Crystal, Space group, Case, Method, Remark, Result
rhombohedral BaGePtSr, No. 160, -, PBEsol, without LO-TO splitting, highest optical phonon frequency at Γ 191 cm^-1
W2SiGe3, Amm2, -, PET-MAD-S 1.6 (machine-learned potential), without LO-TO splitting, highest optical phonon frequency at Γ 338 cm^-1
CuAu-ordered AlGaN2, -, "+1.12% shear, axes [100] and [001]", PBEsol, -, calculated minimum direct band gap 2.790 eV
SrCaAu2Zn2, C2/m, -, PET-MAD-S 1.6 (machine-learned potential), -, volume per atom 23.6 A^3/atom